Al2TaHf3C2 (space group No. 156)
functional: SOGGA
E_f: -0.70 eV atom⁻¹

YLiK2I6 (space group No. 146)
functional: WC
remark: doubtful: it includes the strain energy of another functional's geometry
E_f: -1.80 eV atom⁻¹

Zn2Cs2AsSb (space group No. 187)
functional: r2SCAN
E_f: -0.51 eV atom⁻¹

Al2VTi3C2 (space group No. 156)
functional: OFR2
E_f: -0.75 eV atom⁻¹

ZnMgSe2 (space group No. 122)
functional: r2SCAN
E_f: -1.15 eV atom⁻¹

Si3H12GaN (space group No. 160)
functional: PBEsol+D3(BJ)
remark: doubtful: it includes the strain energy of another functional's geometry
E_f: -0.08 eV atom⁻¹

PbMg2SiSb4 (space group No. 82)
functional: PET-OMat-S (machine-learned potential)
E_f: -0.02 eV atom⁻¹

TaNiCu2 (space group P4/mmm)
functional: r2SCAN
E_f: 0.09 eV atom⁻¹